Simulation summary

crystal & symmetry & method & CIELAB lightness & a* coordinate in CIELAB color space & CIELAB b* (+ yellow, − blue) & chroma (C*ab) \\
\hline
intermetallic WFe4Zn & F-43m, #216 & DFT (r2SCAN) & 80 & -1 & -2 & 2 \\
intermetallic Pd2AgAu3 & P4/mmm, #123 & DFT (r2SCAN) & 81 & 2 & 5 & 5 \\
intermetallic Ba3In9Sn2 & Immm, #71 & DFT (r2SCAN) & 83 & 0.00 & -1 & 1 \\
intermetallic CaLaRh2 & P4/mmm, #123 & DFT (r2SCAN) & 75 & 2 & 5 & 6 \\
MgPtCuAu & Pmmm & DFT (r2SCAN) & 84 & -2 & 7 & 7 \\
Ti2Ta3B6 (titanium tantalum boride) & Cmmm, #65 & DFT (r2SCAN) & 77 & 2 & 3 & 3 \\
Ti3Ir2Zn3 & P-62m & DFT (r2SCAN) & 80 & 1 & 4 & 4 \\
intermetallic Sc3PtGa2Al3 & P-62m, #189 & DFT (r2SCAN) & 79 & -3 & 6 & 6 \\
intermetallic ScPd6Zn5 & Cmmm, #65 & DFT (r2SCAN) & 77 & 3 & 2 & 4 \\
Pd7GeSb2 & I4/mmm, #139 & DFT (r2SCAN) & 83 & -1 & 6 & 6 \\
Rh3InSnSe2 & R-3m & DFT (r2SCAN) & 73 & 3 & 4 & 6 \\
La2Pd3CuP4 & P-4m2 & DFT (r2SCAN) & 71 & -3 & -2 & 4 \\
intermetallic La2PtAu & Pmc21, #26 & DFT (r2SCAN) & 72 & 5 & 4 & 6 \\
ScZr2Ga6 & P6/mmm & DFT (r2SCAN) & 77 & -1 & 4 & 4 \\
intermetallic Ti4Mo3Cu & Pmmm, #47 & DFT (r2SCAN) & 81 & -1 & 3 & 3 \\
Mg2NiRuSb2 & Ibam & DFT (r2SCAN) & 65 & 3 & -2 & 4 \\
ScAuSb2 (scandium gold antimonide) & Cm, #8 & DFT (r2SCAN) & 81 & 1 & 6 & 7 \\
La2Cu2Au & C2/m & DFT (r2SCAN) & 79 & 3 & 13 & 14 \\
NiRhIr2 & C2/m & DFT (r2SCAN) & 90 & 0.00 & 3 & 3 \\
intermetallic HfRuPtCu & Pmmm, #47 & DFT (r2SCAN) & 80 & -1 & 0.00 & 1 \\
intermetallic Sc6NiPd5 & Immm, #71 & DFT (r2SCAN) & 71 & 0.00 & 23 & 23 \\
intermetallic BaAuZn2Sn & I4mm, #107 & DFT (r2SCAN) & 80 & -1 & 2 & 3 \\
intermetallic Zr2Mn3Ir & R-3m, #166 & DFT (r2SCAN) & 79 & 0.00 & 2 & 3 \\
Ba4GaSb4 & P42/nmc & r2SCAN+rVV10 & 62 & 1 & 0.00 & 1 \\
BaRu4P12 (barium ruthenium phosphide) & Im-3, #204 & DFT (r2SCAN) & 68 & -2 & -6 & 7 \\
BaW2P2 (barium tungsten phosphide) & I4/mmm, #139 & DFT (r2SCAN) & 72 & 0.00 & -3 & 3 \\
intermetallic Sc6Pt5Ga & P2/m, #10 & DFT (r2SCAN) & 72 & 6 & 22 & 23 \\
Y3ScTe4 (yttrium scandium telluride) & Cmmm, #65 & r2SCAN+rVV10 & 55 & 26 & 23 & 35 \\
MoSnSb & Fddd & DFT (r2SCAN) & 74 & -1 & -2 & 2 \\
intermetallic Ba2InBi2 & Cmc21, #36 & r2SCAN+rVV10 & 70 & 0.00 & -4 & 4 \\
AgCu2AlSe4 & I-42m & DFT (r2SCAN) & 28 & 21 & -16 & 27 \\
AgAuSe2 (silver gold selenide) & P21/c, #14 & DFT (r2SCAN) & 73 & 0.00 & 8 & 8 \\